Computed values

compound  space group  method  remark  result
Pb2CuPuO8  #12  r2SCAN+U  -  shortest Pu–O bond length 1.83 Å; shortest Cu–O bond length 1.89 Å; shortest Pb–O bond length 2.13 Å
Ti4InC2  #166  r²SCAN  -  σ_abs/V for a small spherical nanoparticle in water at λ = 400–700 nm 13 μm²/μm³; σ_abs/V for a small spherical nanoparticle in water at λ = 700–1350 nm 5.5 μm²/μm³
LaPd2ZnGa  #119  r²SCAN  elastically unstable  elastic tensor component C11 125 GPa; elastic tensor component C12 76.4 GPa; elastic tensor component C13 96.4 GPa; elastic tensor component C33 126 GPa; elastic tensor component C44 22.9 GPa; elastic tensor component C66 -4.2 GPa
TlICl4  #70  r2SCAN+rVV10  -  formation energy from the elements -0.65 eV/atom
NiTaO4  #13  r2SCAN+U  -  ΔE_hull 100 meV per atom; calculated density 8.10 g/cc; formation energy per atom including spin-orbit coupling -2.203 eV/atom
Nb2VTe2Se4  #156  r2SCAN+rVV10  -  calculated density 6.12 g/cc
Rb5AgO2(CO3)  #25  HSE  -  calculated electronic band gap 2.47 eV
CuFeCr4Se8  #216  r²SCAN  -  V_zz at the Cu nucleus 0.00 ×10²¹ V/m²; V_zz at the Fe nucleus 0.00 ×10²¹ V/m²; V_zz at the Cr nucleus -0.51 ×10²¹ V/m²; asymmetry parameter of the electric field gradient at Cr 0.00; Cr quadrupolar coupling constant C_Q (absolute value) 1.86 MHz; highest-frequency Cr NQR line 0.930 MHz
Zr6TiBi2  #189  r²SCAN  -  ρ × λ (worst axis) 74.7 ×10⁻¹⁶ Ω m²
BaZn3Al4  P4/mmm  r²SCAN  -  shortest Zn–Al bond length 2.62 Å; shortest Zn–Zn bond length 2.62 Å; shortest Ba–Zn bond length 3.35 Å
Y2NbRu5Si2  #127  r²SCAN  -  ⟨ε_2^inter⟩ (800–2500 nm) 19
TbNiSb2  #129  r²SCAN  -  5d orbital population per Tb atom (occupied states) 2.3; Tb 5d-band center vs. E_F (occupied states) -2.84 eV; 3d orbital population per Ni atom (occupied states) 9.0; Ni 3d-band center vs. E_F (occupied states) -1.82 eV; 5s orbital population per Sb atom (occupied states) 1.6; Sb 5s-band center vs. E_F (occupied states) -9.76 eV
SrPtSb  #187  r2SCAN+rVV10  -  Sb quadrupolar coupling constant C_Q (absolute value) 64.2 MHz; highest-frequency Sb NQR line 19.3 MHz
CsUS3  #194  r2SCAN+rVV10  -  5p orbital population per Cs atom (occupied states) 6.0; centre of gravity of the occupied Cs 5p states with respect to the top of the valence band -7.63 eV; 6d orbital population per U atom (occupied states) 2.6; 5f orbital population per U atom (occupied states) 2.8; centre of gravity of the occupied U 5f states with respect to the top of the valence band -0.99 eV; 3p orbital population per S atom (occupied states) 4.5
Ca2AgZn4Al3  #115  r²SCAN  -  volume 19.5 Å3/atom
TiSnSe  #129  r²SCAN  -  V_zz at the Se nucleus -5.53 ×10²¹ V/m²; asymmetry parameter of the electric field gradient at Se 0.00
Y2Co4Si3P  #99  r²SCAN  -  volume magnetization μ_0M 0.11 T; Fermi-level spin polarization 26 %
Ca3Ti2O7  #63  r²SCAN  -  shortest Ti–O bond length 1.93 Å; shortest Ca–O bond length 2.26 Å
La4IrAsS2  #10  r2SCAN+rVV10  -  calculated energy gap including spin-orbit interaction 0.00 eV
KGdP4O12  #15  r²SCAN  -  compression modulus 36 GPa
Sc2WO6  #150  r²SCAN  -  compression modulus 172 GPa
Gd3NiAlS7  #173  r²SCAN  -  ratio of bulk to shear moduli (K/G) 1.80; speed of sound (longitudinal) 4.69 km/s; S-wave velocity V_S 2.65 km/s; mean sound velocity v_m 2.95 km/s; Debye temp. 319 K; theoretical minimum κ_L 0.74 W m⁻¹ K⁻¹
Fe2Al3  I4/mmm  r²SCAN  -  highest spin moment in any atom-centred sphere 1.23 μ_B
Ti7As2S2  #44  r²SCAN  -  σ_abs/V for a small spherical nanoparticle in water at λ = 400–700 nm 15 μm²/μm³; σ_abs/V for a small spherical nanoparticle in water at λ = 700–1350 nm 4.6 μm²/μm³
Hf2NbB2  #127  r²SCAN  -  mean atoms-in-molecules (AIM) charge on Hf 1.40 e; mean atoms-in-molecules (AIM) charge on Nb 0.20 e; mean atoms-in-molecules (AIM) charge on B -1.50 e
Ba2LaMnSe5  #36  r2SCAN+rVV10  -  highest spin moment in any atom-centred sphere 3.82 μ_B; E(best non-AM order) − E(best AM order) -21 meV per magnetic atom
VFeAu  #107  r²SCAN  -  net magnetization 0.24 Bohr magnetons per atom
GeSb3Te6  P21/m  r2SCAN+rVV10  -  Drude plasma frequency 1.61 eV; RMS Fermi velocity 3.08 ×10⁵ m/s; electrical resistivity times electron MFP 63.9 ×10⁻¹⁶ Ω m²; ω_p,min 1.00 eV; maximum plasma frequency 2.31 eV; electrical resistivity times electron mean free path (ρ·λ) for transport along the best axis 32.6 ×10⁻¹⁶ Ω m²
C18H14N4O2S  #2  HSE  -  calculated E_g^dir 2.29 eV; calculated energy gap including spin-orbit interaction 2.27 eV
PdIr3Se8  C2/m  r2SCAN+rVV10  -  N(E_F) with SOC 0.45 per eV per atom
Hf6CoBi2  P-62m  r²SCAN  -  V_zz at the Co nucleus 6.56 ×10²¹ V/m²; asymmetry parameter of the electric field gradient at Co 0.00; Co quadrupolar coupling constant C_Q (absolute value) 66.6 MHz; highest-frequency Co NQR line 14.3 MHz; V_zz at the Bi nucleus -4.75 ×10²¹ V/m²; asymmetry parameter of the electric field gradient at Bi 0.00
Pd2PtSe4  #74  HSE  -  calculated electronic band gap 0.00 eV